## trigonal TaNbC2 (P3m1, trigonal)
DFT-PBEsol results
remark: doubtful: it includes the strain energy of another functional's geometry
heat of formation: -0.67 eV/atom

## monoclinic Nb4TaN5 (C2/m, monoclinic)
DFT-r2SCAN results
remark: doubtful: it includes the strain energy of another functional's geometry
heat of formation: -1.11 eV/atom

## trigonal BaTiS3 (P3m1, trigonal)
PW91 results
remark: doubtful: it includes the strain energy of another functional's geometry
heat of formation: -1.37 eV/atom

## monoclinic HgCdS2 (Cm, monoclinic)
PET-OMAD-S (machine-learned potential) results
heat of formation: -0.41 eV/atom

## Ni2OS (R-3m)
DFT-PBEsol results
remark: doubtful: it includes the strain energy of another functional's geometry
heat of formation: -0.39 eV/atom

## hexagonal Mo4CP2 (P-62m, hexagonal)
DFT-PBE results
heat of formation: -0.41 eV/atom

## rhombohedral BaCaF4 (R-3m, rhombohedral)
PET-MAD-S 1.6 (machine-learned potential) results
heat of formation: -4.19 eV/atom

## SmRh2InBi (I4mm)
DFT-PBEsol results
heat of formation: -0.39 eV/atom

## trigonal Pb2Si4C3Ge3 (P3m1, trigonal)
DFT-PBEsol results
heat of formation: 0.63 eV/atom

## rhombohedral Cd2SnGeO6 (R3, rhombohedral)
PBE+D3 results
remark: doubtful: it includes the strain energy of another functional's geometry
heat of formation: -1.46 eV/atom

## Mg2Ni (Fm-3m)
TPSS results
remark: doubtful: it includes the strain energy of another functional's geometry
heat of formation: 0.15 eV/atom
experiment: Mg2Ni (P6222): formation enthalpy = -51.9 kJ/mol

## tetragonal TiSiO4 (I-4, tetragonal)
DFT (LDA) results
remark: doubtful: it includes the strain energy of another functional's geometry
heat of formation: -3.09 eV/atom

## LiNbO3-type MgSiO3
DFT-PBEsol results
heat of formation: -2.67 eV/atom
experiment: MgSiO3 (enstatite, Pbca): formation enthalpy = -1545.6 kJ/mol, or -3.2038 eV/atom (298.15 K)

## cubic Sb2Si2O7 (Fd-3m, cubic)
SevenNet-0 (machine-learned potential) results
heat of formation: -1.81 eV/atom

## β-Mg3As2 (P-3m1, trigonal)
vdW-DF-C09 results
heat of formation: -0.65 eV/atom
experiment: Mg3As2 (cubic, Ia-3): formation enthalpy = -421 kJ/mol

## Zr2CN (P4/mmm), P4/mmm order with 22% unlike pairs
DFT (LDA) results
remark: doubtful: it includes the strain energy of another functional's geometry
heat of formation: -1.71 eV/atom

## tetragonal TaNiGe2 (I4/mmm, tetragonal)
DFT-PBEsol results
heat of formation: -0.01 eV/atom

## 6H-SiC (P63mc), started as P63mc (form 1)
MACE-MPA-0 (machine-learned potential) results
heat of formation: -0.28 eV/atom
experiment: formation enthalpy = -65.2 kJ/mol (6H, 298 K)

## rock-salt GaTe
DFT (LDA) results
remark: doubtful: it includes the strain energy of another functional's geometry
heat of formation: -0.22 eV/atom
experiment: GaTe (C2/m): formation enthalpy = -78 kJ/mol (298 K, calorimetry)

## α-quartz SiO2 (P3221, trigonal)
DFT-PBEsol results
heat of formation: -2.77 eV/atom
experiment: formation enthalpy = -910.7 kJ/mol (alpha quartz, single crystal, 298.15 K)

## orthorhombic BaCaNb2O6 (Amm2, orthorhombic)
AM05 results
remark: doubtful: it includes the strain energy of another functional's geometry
heat of formation: -2.89 eV/atom

## hexagonal WMoTe4 (P-6m2, hexagonal)
DFT (LDA) results
remark: doubtful: it includes the strain energy of another functional's geometry
heat of formation: -0.19 eV/atom

## orthorhombic VCo2NiSi2 (Pmn21, orthorhombic)
DFT-PBEsol results
heat of formation: -0.54 eV/atom

## ferroelectric orthorhombic HfO2
MACE-MPA-0+D3(BJ) (machine-learned potential) results
heat of formation: -3.79 eV/atom
experiment: HfO2 (phase not stated): formation enthalpy = -1110 kJ/mol

## tetragonal Ca4SbAs (I4mm, tetragonal)
WC results
remark: doubtful: it includes the strain energy of another functional's geometry
heat of formation: -0.93 eV/atom

## SnMo3Te8 (Pm)
PET-OMat-S (machine-learned potential) results
remark: doubtful: it includes the strain energy of another functional's geometry
heat of formation: -0.12 eV/atom

## cubic BiGaO3
MACE-MPA-0+D3(BJ) (machine-learned potential) results
heat of formation: -1.61 eV/atom

## CdMnSe2 (P-3m1)
DFT-PBE results
remark: not the ground state
heat of formation: -0.41 eV/atom

## tetragonal La2NiGaSb4 (P-4m2, tetragonal)
DFT-PBE results
heat of formation: -0.66 eV/atom

## cubic TiCoZn2 (Fm-3m, cubic)
MACE-MPA-0 (machine-learned potential) results
heat of formation: -0.12 eV/atom

## KNi2O3 (C2/m)
PBE+U results
heat of formation: -1.14 eV/atom

## hexagonal CrMoB4 (P-6m2, hexagonal)
DFT-PBEsol results
heat of formation: -0.46 eV/atom